Simulation summary

Formula & Symmetry & System & Theory & Remark & Result \\
\hline
orthorhombic ZnNiAs$_{2}$Te$_{2}$ & Pmn2$_{1}$ & - & PET-OMat-S (machine-learned potential) & doubtful: it relaxed to a cell whose proportions differ from the given one's by over 8% & lowest optical phonon frequency at Γ (imaginary shown as negative) 34.38 cm^-1 \\
Ge2SiC & P3m1 & (11-20) surface, 5.3 Å film & GGA-PBEsol & - & mean nearest-neighbour distance 2.013 Å; z$_{max}$ − z$_{min}$ of the slab's atomic positions 4.649 Å; smallest interatomic separation 1.787 Å \\
W$_{2}$NbS$_{3}$Se$_{3}$ & - & neutral $\mathrm{Va_{Se}}$ defect (next to 3 W) in a sheet, 27-atom supercell, referenced to the pure elements & PET-OMat-S (machine-learned potential) & - & ΔE$_{f}$ 3.08 eV \\
monoclinic ordered Ge$_{0.2}$Si$_{0.8}$ & Cm & neutral $\mathrm{Ge_{i}}$ defect, Si-rich environment, 30 atoms per supercell & GGA-PBE & - & ΔE$_{f}$ 3.32 eV \\
B2 cesium chloride & - & neutral $\mathrm{Va_{Cs}}$ defect, 32-site supercell & GGA-PBEsol & doubtful: the moment doesn't fit the electron count, so bands are partly filled on this k-mesh & total spin moment m$_{s}$ of the cell 0.772 μB; maximum local spin moment 0.056 μB \\
BaZnAsF & P4/nmm & (100) surface, 8.4 Å film & PBE+D3(BJ) & doubtful: it includes the strain energy of another functional's geometry & specific surface energy 0.77 J/m^2 \\
GeSi5C5Sn & P3m1 & Bi substituting for Si (site 1 of 5), 1 in 20 & LDA & - & DOS within ~0.4 eV of E$_{F}$ 0.149 states/eV per atom \\
rhombohedral Al$_{2}$ScGaO$_{6}$ & R3 & - & MACE-MPA-0 (machine-learned potential) & - & E$_{form}$ -2.95 eV/atom \\